Calculations on Hg2AsI2 [P-1, No. 2] (pressurized to 4 GPa) with rVV10 yield a softest optical mode frequency at q = 0 (negative if unstable) of 26.71 cm-1.

With PBEsol, we obtain for L21 GaCo2Ta ((001) biaxial strain, ε∥ = -3.6%, ε⊥ = 0) a softest optical mode frequency at q = 0 (negative if unstable) of 200.6 cm-1.

With PBEsol, we obtain for W3Mo [Immm, No. 71] ((010) biaxial strain, ε = -1%) a softest optical mode frequency at q = 0 (negative if unstable) of 137.7 cm-1.

With PBEsol, we obtain for GaAsSSe3 [P1, No. 1] a softest optical mode frequency at q = 0 (negative if unstable) of 40.85 cm-1.

Calculations on NiMo [Pmma, No. 51] (same cell size and shape as MoPt) with r2SCAN yield a softest optical mode frequency at q = 0 (negative if unstable) of 17.12 cm-1.

Calculations on SnGaTi4 [C2/m, No. 12] with PBEsol yield a softest optical mode frequency at q = 0 (negative if unstable) of 104.7 cm-1, a λ of 0.264 and a mean free path le of conduction electrons at 300 K of 5.448 nm.

With r2SCAN, we obtain for Al3NPAs [P3m1, No. 156] (pressurized to 16 GPa) a softest optical mode frequency at q = 0 (negative if unstable) of 61.54 cm-1.

With r2SCAN, we obtain for AgBr3 [R-3m] a softest optical mode frequency at q = 0 (negative if unstable) of 48.61 cm-1.

Calculations on Mn2CoGe [F-43m] (+1.5% shear strain between [110] and [001]) with MACE-MPA-0 (machine-learned potential) yield a softest optical mode frequency at q = 0 (negative if unstable) of 201.5 cm-1.

Calculations on W2TaC2 [Immm, No. 71] with r2SCAN yield a softest optical mode frequency at q = 0 (negative if unstable) of 118.7 cm-1.

Calculations on Mn2FeGe [F-43m] with HSE06 (remark: doubtful) yield a softest optical mode frequency at q = 0 (negative if unstable) of 137.6 cm-1.

Calculations on CuNa2RbO2 [I4mm, No. 107] with PET-MAD-S 1.6+D3(BJ) (machine-learned potential) yield a softest optical mode frequency at q = 0 (negative if unstable) of 63.81 cm-1.